Relaxed structures from a DFT study of ClF3 adsorbed on GaN(0001), with NH2 on three in four of the top Ga atoms and NH3 on the rest

They can include metastable forms and reference structures, such as a clean host or a free molecule. Learned potentials proposed many of the starting structures, and made any amorphous part.

A slab (ClF3Ga48H36N60), relaxed in r2SCAN+rVV10 with the first 57 atoms held:
148
Lattice="11.0056 0 0 -5.5028 9.5311 0 0 0 33" pbc="T T F"
H 1.828 0.011 5
H -0.904 1.588 5
H 1.828 3.165 5
H 7.331 3.188 5
H 4.598 4.766 5
H 7.33 6.342 5
H 1.827 6.365 5
H -0.904 7.942 5
H 1.828 9.52 5
N 7.339 0.003 6.02
N 4.586 1.588 5.954
N 10.085 1.588 6.02
N 1.836 3.18 6.02
N 7.339 3.174 6.02
N -0.917 4.766 5.954
N 4.582 4.766 6.02
N -3.667 6.357 6.02
N 1.836 6.351 6.02
N -0.921 7.942 6.02
N 4.586 7.943 5.954
N -3.667 9.528 6.02
Ga 3.708 0.068 6.603
Ga 0.917 1.588 6.64
Ga 6.341 1.589 6.604
Ga 3.708 3.109 6.603
Ga -1.795 3.245 6.604
Ga 0.839 4.766 6.603
Ga 6.42 4.766 6.64
Ga -1.795 6.286 6.603
Ga 3.708 6.422 6.603
Ga 0.917 7.943 6.64
Ga 6.342 7.943 6.603
Ga 3.708 9.463 6.604
N 3.668 0 8.56
N 9.171 0 8.56
N 0.917 1.589 8.56
N 6.42 1.589 8.56
N -1.834 3.177 8.56
N 3.668 3.177 8.56
N 0.917 4.766 8.56
N 6.42 4.766 8.56
N -1.834 6.354 8.56
N 3.668 6.354 8.56
N -4.586 7.943 8.56
N 0.917 7.943 8.56
Ga 1.834 0 9.198
Ga 7.337 0 9.198
Ga -0.917 1.589 9.198
Ga 4.586 1.589 9.198
Ga 1.834 3.177 9.198
Ga 7.337 3.177 9.198
Ga -0.917 4.766 9.198
Ga 4.586 4.766 9.198
Ga -3.668 6.354 9.198
Ga 1.834 6.354 9.198
Ga -0.917 7.943 9.198
Ga 4.586 7.943 9.198
N 1.838 0.003 11.14
N 7.332 -0.001 11.143
N -0.913 1.583 11.141
N 4.588 1.588 11.147
N 1.829 3.173 11.134
N 7.337 3.181 11.141
N -0.919 4.763 11.144
N 4.592 4.767 11.134
N 1.831 6.362 11.137
N 7.333 6.353 11.141
N -0.914 7.938 11.144
N 4.587 7.946 11.148
Ga 9.165 0.003 11.786
Ga 0.92 1.587 11.803
Ga 6.426 1.594 11.786
Ga 3.663 3.184 11.771
Ga 9.172 3.168 11.786
Ga 0.921 4.767 11.779
Ga 6.421 4.767 11.803
Ga 3.666 6.35 11.777
Ga -1.841 6.351 11.789
Ga -4.579 7.947 11.79
Ga 0.916 7.944 11.804
Ga -1.833 9.525 11.789
N 9.149 0.003 13.74
N 0.923 1.585 13.737
N 6.427 1.601 13.743
N 3.66 3.19 13.704
N 9.176 3.159 13.726
N 0.926 4.772 13.716
N 6.42 4.767 13.74
N -1.847 6.342 13.734
N 3.664 6.348 13.714
N -4.58 7.956 13.737
N -1.822 9.523 13.737
N 0.918 7.95 13.751
Ga 4.577 1.605 14.283
Ga -0.909 4.754 14.3
Ga 4.581 7.937 14.289
Ga 1.849 0.012 14.412
Ga 7.312 0.012 14.376
Ga -0.904 1.58 14.4
Ga 1.831 3.181 14.389
Ga 7.351 3.198 14.41
Ga 4.585 4.765 14.383
Ga 1.84 6.353 14.398
Ga 7.322 6.357 14.406
Ga -0.918 7.921 14.398
N 2.048 0.15 16.301
N 10.213 1.35 16.285
N 4.57 1.769 16.256
N 1.725 3.195 16.295
N 7.485 3.35 16.301
N -0.841 4.643 16.281
N 4.623 4.659 16.293
N 7.119 6.398 16.303
N 1.888 6.487 16.305
N -0.864 7.652 16.27
N 4.575 7.887 16.279
N 1.905 9.488 16.384
H 4.593 2.79 16.483
H -0.008 4.079 16.541
H 8.366 0.246 16.584
H 3.712 1.346 16.627
H 0.047 1.809 16.625
H 1.874 2.229 16.594
H -1.722 4.208 16.6
H 5.426 5.214 16.593
H 0.948 6.811 16.559
H -1.756 7.329 16.625
H 5.373 7.308 16.577
H 3.692 7.457 16.594
H 1.893 8.489 16.621
H 4.669 8.861 16.611
H 5.364 1.311 16.69
H 6.606 3.644 16.717
H 2.501 3.693 16.717
H 3.834 5.136 16.716
H -0.744 5.59 16.655
H -3.597 7.264 16.741
H -2.752 9.057 16.68
H 9.485 1.776 16.848
H 7.714 2.487 16.78
H 1.952 5.583 16.762
H 7.551 5.622 16.794
H 1.211 0.072 16.866
H -0.558 8.395 16.889
F -0.313 9.444 18.401
Cl 6.849 0.621 18.477
F 8.466 1.35 18.589
F 6.537 1.107 20.105

A slab (ClF3Ga48H36N60), relaxed in r2SCAN+rVV10 with the first 57 atoms held:
148
Lattice="11.0056 0 0 -5.5028 9.5311 0 0 0 33" pbc="T T F"
H 1.828 0.011 5
H -0.904 1.588 5
H 1.828 3.165 5
H 7.331 3.188 5
H 4.598 4.766 5
H 7.33 6.342 5
H 1.827 6.365 5
H -0.904 7.942 5
H 1.828 9.52 5
N 7.339 0.003 6.02
N 4.586 1.588 5.954
N 10.085 1.588 6.02
N 1.836 3.18 6.02
N 7.339 3.174 6.02
N -0.917 4.766 5.954
N 4.582 4.766 6.02
N -3.667 6.357 6.02
N 1.836 6.351 6.02
N -0.921 7.942 6.02
N 4.586 7.943 5.954
N -3.667 9.528 6.02
Ga 3.708 0.068 6.603
Ga 0.917 1.588 6.64
Ga 6.341 1.589 6.604
Ga 3.708 3.109 6.603
Ga -1.795 3.245 6.604
Ga 0.839 4.766 6.603
Ga 6.42 4.766 6.64
Ga -1.795 6.286 6.603
Ga 3.708 6.422 6.603
Ga 0.917 7.943 6.64
Ga 6.342 7.943 6.603
Ga 3.708 9.463 6.604
N 3.668 0 8.56
N 9.171 0 8.56
N 0.917 1.589 8.56
N 6.42 1.589 8.56
N -1.834 3.177 8.56
N 3.668 3.177 8.56
N 0.917 4.766 8.56
N 6.42 4.766 8.56
N -1.834 6.354 8.56
N 3.668 6.354 8.56
N -4.586 7.943 8.56
N 0.917 7.943 8.56
Ga 1.834 0 9.198
Ga 7.337 0 9.198
Ga -0.917 1.589 9.198
Ga 4.586 1.589 9.198
Ga 1.834 3.177 9.198
Ga 7.337 3.177 9.198
Ga -0.917 4.766 9.198
Ga 4.586 4.766 9.198
Ga -3.668 6.354 9.198
Ga 1.834 6.354 9.198
Ga -0.917 7.943 9.198
Ga 4.586 7.943 9.198
N 1.835 0.003 11.139
N -0.912 1.587 11.136
N 4.587 1.59 11.142
N 1.831 3.174 11.139
N 7.335 3.182 11.138
N -0.919 4.765 11.146
N 4.592 4.768 11.139
N 1.832 6.356 11.143
N 7.337 6.351 11.143
N -0.915 7.94 11.143
N 4.588 7.942 11.147
N 1.831 9.527 11.135
Ga 3.669 -0.001 11.783
Ga 9.166 0.005 11.779
Ga 0.917 1.586 11.802
Ga 6.426 1.589 11.78
Ga 3.667 3.183 11.78
Ga 9.169 3.169 11.784
Ga 0.917 4.762 11.784
Ga 6.421 4.766 11.807
Ga -1.838 6.354 11.793
Ga 3.668 6.35 11.781
Ga -4.577 7.944 11.789
Ga 0.917 7.944 11.797
N 3.676 0.002 13.728
N 9.161 0.005 13.716
N 0.918 1.585 13.738
N 6.431 1.584 13.719
N 3.668 3.188 13.716
N 9.169 3.162 13.723
N 0.919 4.764 13.733
N 6.42 4.767 13.747
N -1.839 6.351 13.744
N 3.665 6.351 13.735
N -4.575 7.949 13.734
N 0.918 7.942 13.74
Ga 4.593 1.6 14.291
Ga -0.924 4.755 14.315
Ga 4.583 7.949 14.29
Ga 1.846 0.012 14.403
Ga -0.912 1.578 14.393
Ga 1.839 3.167 14.395
Ga 7.334 3.176 14.391
Ga 4.589 4.761 14.414
Ga 1.843 6.36 14.354
Ga 7.326 6.354 14.412
Ga -0.922 7.941 14.387
Ga 1.832 9.527 14.401
N 7.214 0.017 16.309
N 2.045 0.143 16.295
N 10.133 1.383 16.298
N 4.64 1.692 16.279
N 1.729 3.17 16.302
N 7.433 3.216 16.302
N -1.005 4.525 16.297
N 4.603 4.664 16.314
N 1.562 6.188 16.314
N 7.157 6.384 16.308
N -0.823 7.784 16.27
N 4.647 8.017 16.257
H 1.375 5.191 16.429
H 0.635 6.667 16.382
H 4.676 2.696 16.544
H -1.905 4.034 16.504
H 4.688 9.027 16.514
H 5.478 1.191 16.609
H 3.782 1.269 16.647
H 1.835 2.192 16.582
H -0.209 3.928 16.568
H 5.363 5.261 16.643
H 5.485 7.506 16.562
H -2.768 9.014 16.635
H 8.09 0.294 16.741
H -0.055 1.844 16.685
H 9.354 1.856 16.746
H 7.36 2.272 16.675
H 2.528 3.621 16.738
H 6.621 3.692 16.686
H 3.785 5.095 16.736
H 1.54 8.617 16.675
H 7.532 5.586 16.809
H -3.494 7.219 16.754
H -1.587 7.333 16.752
H 3.871 7.59 16.763
H -0.486 8.547 16.841
H 1.214 0.049 16.866
H -0.932 5.361 16.874
F 3.55 6.771 18.389
Cl 1.787 6.407 18.469
F 0.027 6.013 18.56
F 1.846 6.536 20.208

A slab (ClF3Ga48H36N60), relaxed in r2SCAN+rVV10 with the first 57 atoms held:
148
Lattice="11.0056 0 0 -5.5028 9.5311 0 0 0 33" pbc="T T F"
H 1.828 0.011 5
H -0.904 1.588 5
H 1.828 3.165 5
H 7.331 3.188 5
H 4.598 4.766 5
H 7.33 6.342 5
H 1.827 6.365 5
H -0.904 7.942 5
H 1.828 9.52 5
N 7.339 0.003 6.02
N 4.586 1.588 5.954
N 10.085 1.588 6.02
N 1.836 3.18 6.02
N 7.339 3.174 6.02
N -0.917 4.766 5.954
N 4.582 4.766 6.02
N -3.667 6.357 6.02
N 1.836 6.351 6.02
N -0.921 7.942 6.02
N 4.586 7.943 5.954
N -3.667 9.528 6.02
Ga 3.708 0.068 6.603
Ga 0.917 1.588 6.64
Ga 6.341 1.589 6.604
Ga 3.708 3.109 6.603
Ga -1.795 3.245 6.604
Ga 0.839 4.766 6.603
Ga 6.42 4.766 6.64
Ga -1.795 6.286 6.603
Ga 3.708 6.422 6.603
Ga 0.917 7.943 6.64
Ga 6.342 7.943 6.603
Ga 3.708 9.463 6.604
N 3.668 0 8.56
N 9.171 0 8.56
N 0.917 1.589 8.56
N 6.42 1.589 8.56
N -1.834 3.177 8.56
N 3.668 3.177 8.56
N 0.917 4.766 8.56
N 6.42 4.766 8.56
N -1.834 6.354 8.56
N 3.668 6.354 8.56
N -4.586 7.943 8.56
N 0.917 7.943 8.56
Ga 1.834 0 9.198
Ga 7.337 0 9.198
Ga -0.917 1.589 9.198
Ga 4.586 1.589 9.198
Ga 1.834 3.177 9.198
Ga 7.337 3.177 9.198
Ga -0.917 4.766 9.198
Ga 4.586 4.766 9.198
Ga -3.668 6.354 9.198
Ga 1.834 6.354 9.198
Ga -0.917 7.943 9.198
Ga 4.586 7.943 9.198
N 1.836 0.005 11.146
N -0.909 1.585 11.136
N 4.584 1.589 11.149
N 1.832 3.175 11.143
N 7.337 3.183 11.133
N -0.916 4.768 11.147
N 4.59 4.761 11.14
N 1.831 6.358 11.139
N 7.333 6.356 11.141
N -0.916 7.943 11.142
N 4.588 7.94 11.142
N 1.828 9.528 11.134
Ga 9.164 0 11.774
Ga 0.918 1.589 11.802
Ga 6.428 1.593 11.779
Ga 3.665 3.18 11.787
Ga 9.171 3.169 11.775
Ga 0.922 4.768 11.784
Ga 6.423 4.767 11.801
Ga 3.667 6.348 11.779
Ga -1.841 6.359 11.787
Ga -4.583 7.947 11.79
Ga 0.915 7.944 11.804
Ga -1.832 9.526 11.795
N 0.921 1.593 13.75
N 6.433 1.6 13.716
N 3.655 3.179 13.741
N 9.175 3.161 13.71
N 0.923 4.768 13.738
N 6.426 4.769 13.735
N 3.666 6.343 13.715
N -1.845 6.354 13.735
N 0.913 7.943 13.739
N -4.585 7.958 13.742
N -1.826 9.524 13.749
N 3.655 9.53 13.705
Ga 4.6 1.592 14.301
Ga -0.922 4.756 14.283
Ga 4.571 7.941 14.294
Ga 1.843 0.011 14.404
Ga 7.33 0.001 14.39
Ga 10.084 1.573 14.382
Ga 1.818 3.188 14.381
Ga 7.348 3.187 14.393
Ga 4.592 4.769 14.395
Ga 1.844 6.366 14.407
Ga 7.323 6.359 14.402
Ga -0.908 7.924 14.41
N 7.191 0.065 16.298
N 1.992 0.181 16.307
N 10.11 1.372 16.269
N 4.78 1.643 16.288
N 7.515 3.314 16.296
N 4.755 4.63 16.279
N -0.966 4.7 16.263
N 7.132 6.442 16.297
N 1.927 6.52 16.291
N -0.851 7.719 16.305
N 4.463 7.954 16.274
N 1.983 3.118 16.374
H 5.642 1.096 16.523
H 2.934 3.439 16.55
H -1.876 4.257 16.529
H 5.517 5.265 16.53
H 3.552 7.519 16.529
H 2.015 2.099 16.561
H 4.89 2.639 16.553
H -0.873 5.656 16.621
H 0.996 6.737 16.643
H 1.711 8.637 16.64
H 4.493 8.946 16.572
H 8.035 0.473 16.692
H -0.014 1.657 16.677
H 9.449 1.974 16.748
H 7.525 2.399 16.735
H 6.674 3.748 16.669
H -0.217 4.133 16.651
H -3.661 7.355 16.68
H 5.23 7.407 16.67
H -1.746 7.53 16.737
H -2.767 9.13 16.677
H 3.966 1.254 16.759
H 2.242 5.711 16.81
H -0.387 8.45 16.833
H 1.161 0 16.858
H 3.993 4.929 16.874
H 7.612 5.744 16.852
F -0.085 2.842 18.459
Cl 1.438 3.759 18.468
F 2.97 4.702 18.524
F 1.114 4.241 20.101

A slab (ClF3Ga48H36N60), relaxed in r2SCAN+rVV10 with the first 57 atoms held:
148
Lattice="11.0056 0 0 -5.5028 9.5311 0 0 0 33" pbc="T T F"
H 1.828 0.011 5
H -0.904 1.588 5
H 1.828 3.165 5
H 7.331 3.188 5
H 4.598 4.766 5
H 7.33 6.342 5
H 1.827 6.365 5
H -0.904 7.942 5
H 1.828 9.52 5
N 7.339 0.003 6.02
N 4.586 1.588 5.954
N 10.085 1.588 6.02
N 1.836 3.18 6.02
N 7.339 3.174 6.02
N -0.917 4.766 5.954
N 4.582 4.766 6.02
N -3.667 6.357 6.02
N 1.836 6.351 6.02
N -0.921 7.942 6.02
N 4.586 7.943 5.954
N -3.667 9.528 6.02
Ga 3.708 0.068 6.603
Ga 0.917 1.588 6.64
Ga 6.341 1.589 6.604
Ga 3.708 3.109 6.603
Ga -1.795 3.245 6.604
Ga 0.839 4.766 6.603
Ga 6.42 4.766 6.64
Ga -1.795 6.286 6.603
Ga 3.708 6.422 6.603
Ga 0.917 7.943 6.64
Ga 6.342 7.943 6.603
Ga 3.708 9.463 6.604
N 3.668 0 8.56
N 9.171 0 8.56
N 0.917 1.589 8.56
N 6.42 1.589 8.56
N -1.834 3.177 8.56
N 3.668 3.177 8.56
N 0.917 4.766 8.56
N 6.42 4.766 8.56
N -1.834 6.354 8.56
N 3.668 6.354 8.56
N -4.586 7.943 8.56
N 0.917 7.943 8.56
Ga 1.834 0 9.198
Ga 7.337 0 9.198
Ga -0.917 1.589 9.198
Ga 4.586 1.589 9.198
Ga 1.834 3.177 9.198
Ga 7.337 3.177 9.198
Ga -0.917 4.766 9.198
Ga 4.586 4.766 9.198
Ga -3.668 6.354 9.198
Ga 1.834 6.354 9.198
Ga -0.917 7.943 9.198
Ga 4.586 7.943 9.198
N 1.832 0.003 11.142
N -0.915 1.59 11.135
N 4.59 1.592 11.14
N 1.834 3.179 11.144
N 7.338 3.184 11.138
N -0.92 4.77 11.149
N 4.593 4.766 11.14
N -3.667 6.351 11.143
N 1.826 6.354 11.142
N -0.914 7.942 11.141
N 4.584 7.94 11.142
N 1.833 9.524 11.135
Ga 3.675 0 11.774
Ga 9.169 0.003 11.779
Ga 0.912 1.593 11.785
Ga 6.432 1.588 11.776
Ga 3.673 3.182 11.781
Ga 9.171 3.175 11.791
Ga 0.912 4.768 11.794
Ga 6.424 4.767 11.808
Ga 3.662 6.347 11.782
Ga -1.836 6.361 11.803
Ga 0.916 7.942 11.808
Ga 6.419 7.936 11.777
N 3.671 0.008 13.717
N 9.173 0.006 13.714
N 0.916 1.593 13.73
N 6.437 1.582 13.71
N 3.678 3.181 13.732
N 9.174 3.17 13.728
N 6.425 4.769 13.748
N 3.656 6.344 13.717
N 0.913 7.942 13.745
N 6.414 7.942 13.728
N 0.905 4.759 13.752
N -1.839 6.37 13.753
Ga 4.606 1.588 14.294
Ga 4.565 7.937 14.3
Ga -3.673 9.529 14.294
Ga -0.915 1.585 14.402
Ga 1.837 3.183 14.352
Ga 7.338 3.176 14.389
Ga -0.935 4.773 14.353
Ga 4.593 4.779 14.404
Ga 1.828 6.357 14.416
Ga 7.329 6.356 14.429
Ga -0.913 7.945 14.428
Ga 1.842 9.521 14.39
N 2.007 0.026 16.276
N 7.29 0.074 16.3
N 10.186 1.392 16.299
N 4.845 1.66 16.287
N 2.216 2.896 16.251
N 7.473 3.199 16.292
N -1.077 4.643 16.307
N 4.628 4.676 16.312
N 1.924 6.441 16.299
N 7.138 6.438 16.316
N 4.533 7.91 16.282
N -1.066 8.209 16.295
H 2.085 1.032 16.52
H 5.74 1.166 16.494
H 3.05 3.422 16.523
H -1.905 4.025 16.472
H -2.565 9.058 16.458
H 4.905 2.656 16.552
H 5.433 5.209 16.64
H 3.652 7.448 16.578
H 5.353 7.369 16.605
H 4.559 8.888 16.611
H 8.169 0.438 16.658
H 0.047 1.76 16.677
H 7.43 2.266 16.686
H 6.71 3.694 16.74
H -0.258 4.207 16.727
H 3.85 5.175 16.736
H 1.079 6.837 16.707
H -0.272 8.7 16.69
H 1.746 8.671 16.7
H 4.116 1.232 16.844
H 9.477 1.942 16.776
H 1.972 5.548 16.78
H 7.407 5.568 16.765
H -3.234 7.086 16.773
H -4.232 9.14 16.832
H -1.274 5.471 16.907
H -1.24 7.431 16.941
F 1.275 3.39 17.252
F -1.739 6.365 18.227
Cl 0.16 6.203 18.958
F 1.83 6.042 19.442
